We ran r2SCAN+SOC on C8H12Br4 (P21/c) and found that its valence spin splitting is 0.00 meV, its valence spin splitting coefficient α is 0.00 eV Å, its conduction spin splitting is 0.00 meV and its conduction spin splitting coefficient α is 0.00 eV Å. When intermetallic Hf5Rh6In (Immm) is calculated with r2SCAN, the wavelength (dip in reflectance) is 490 nm and the reflectance (dip in reflectance) is 37 %. We ran r2SCAN on Y12Co5Ge (yttrium cobalt germanide) (Immm) and found that its volume is 24.3 Å³ per atom. We ran r2SCAN on Hf2Mo3Si4 (P21/c) and found that its interband ε2 (0.5 eV) is 81, its interband ε2 (0.75 eV) is 49, its interband ε2 (1 eV) is 39, its interband ε2 (1.25 eV) is 30, its interband ε2 (1.5 eV) is 27 and its interband ε2 (2 eV) is 20. We ran r2SCAN+U on Ca1 Cu3 Fe2 O12 Sb2 (Pn-3) and found that its electron effective mass is 17.00 electron masses. We ran r2SCAN+rVV10 on NaCHN4·H2O (Pmma) and found that its electron effective mass is 2.50 electron masses. We ran r2SCAN on V4Cr2Al3C3 (vanadium chromium aluminum carbide) (C2/c) and found that its shear modulus is 139 GPa, its Young's modulus is 325 GPa, its Poisson ratio is 0.17, its density is 5.04 g/cm³, its hydrostatic bulk modulus is 165 GPa and its universal anisotropy index is 0.06. When As2 Cs1 Li1 Si1 (Cmme) is calculated with r2SCAN+rVV10, the electron density of states mass is 0.55 m_e, the effective density of conduction states at 300 K is 1e+19 per cm³, the distance to the next conduction band is 0.75 eV, the hole mass is 0.82 m_e, the hole density of states mass is 1.2 m_e and the effective density of valence states at 300 K is 3.1e+19 per cm³. We ran r2SCAN on Sc6Si2TeSe3 (C2/m) and found that its states at Fermi level with spin-orbit coupling is 0.33 per eV per atom. When intermetallic Li2Sr6Cd (Fmmm) is calculated with r2SCAN, the magnetic moment is 0.00 μB per atom. When pyrochlore sodium antimonate is calculated with r2SCAN, the field gradient Vzz (Na) is 2.73 ×10²¹ V/m², the field gradient's asymmetry (Na) is 0.00, the quadrupole coupling size (Na) is 6.86 MHz, the highest NQR line (Na) is 3.43 MHz, the field gradient Vzz (Sb) is 0.83 ×10²¹ V/m² and the field gradient's asymmetry (Sb) is 0.00. We ran r2SCAN on FePdP6 (iron palladium phosphide) (C2/m) and found that its elastic constant (C46) is -0.1 GPa. We ran r2SCAN on Mg4Ga5 (C2/m) and found that its mean Bader charge (Mg) is 1.51 e and its mean Bader charge (Ga) is -1.21 e. We ran r2SCAN on intermetallic CaMg4In5 (P4/mmm) and found that its formation energy is -0.21 eV per atom. When IrPdGe2 (iridium palladium germanide) (Pmn21) is calculated with r2SCAN, the electrons per atom (filled shells, Ir 5d) is 8.1, the band centre from the Fermi level (filled shells, Ir 5d) is -3.20 eV, the electrons per atom (filled shells, Pd 4d) is 9.2, the band centre from the Fermi level (filled shells, Pd 4d) is -4.11 eV, the electrons per atom (filled shells, Ge 4s) is 1.4 and the band centre from the Fermi level (filled shells, Ge 4s) is -9.28 eV. We ran r2SCAN on Sr2BiPtO6 (strontium bismuth platinum oxide) (C2/m) and found that its formation energy is -1.80 eV per atom. When LaIrGe2 (lanthanum iridium germanide) (Immm) is calculated with r2SCAN, the mean interband ε2 from 800 to 2500 nm is 25. When matlockite-type barium fluorochloride (P4/nmm) is calculated with r2SCAN, the hole mass (in the ab plane) is 3.6 m_e and the hole mass (along c) is 2.4 m_e. When NaAgCuF6 (sodium silver copper fluoride) (P42nm) is calculated with r2SCAN, the electron effective mass is 1.80 electron masses. We ran HSE06 on MnIn2VCl6 (manganese indium vanadium chloride) (P-1) and found that its computed least direct gap is 3.32 eV. We ran r2SCAN+U on MnSbO4 (I41md) and found that its electrons per atom (filled shells, O 2p) is 5.1 and its band centre from the Fermi level (filled shells, O 2p) is -4.00 eV. When Ba7Sr8 (P42/mnm) is calculated with r2SCAN, the nearest neighbours (Sr–Sr) is 4.00 Å, the nearest neighbours (Ba–Ba) is 4.14 Å and the nearest neighbours (Ba–Sr) is 4.19 Å. We ran r2SCAN+U on Mg2TiTa2O8 (magnesium titanium tantalum oxide) (C2/c) and found that its hole mass (along b) is 9.8 m_e and its hole mass (along c) is 10 m_e. We ran r2SCAN on SrNiRuGa2 (I-4m2) and found that its colour CIELAB (L*) is 77, its colour CIELAB (a*) is 0.00, its colour CIELAB (b*) is 3 and its colour CIELAB (C*) is 3.